First-principles data

gallium nitride (GaN), Fe_{i}, charge +1, spin 3/2, about C3v symmetry, nucleus: Ga with 4 N at 1.92 to 2.01 Å and 1 Fe at 2.53 Å, 2.53 Å from the atom with the most spin, mean of 3 alike; DD-PBE0 on HSE06 geometries (remark: the sign means little, as η is near 1); ⁶⁹Ga nuclear quadrupole coupling eQV_zz/h: -18.2 MHz